## P-doped Σ3 (111)[1-10] symmetric tilt grain boundary in bcc W, one solute atom per 0.70 nm²
RPBE results
remark: the same calculation in r2SCAN missed its lab check
energy change on moving the solute from a substitutional site in bulk W to the most stable segregation site: -2.51 eV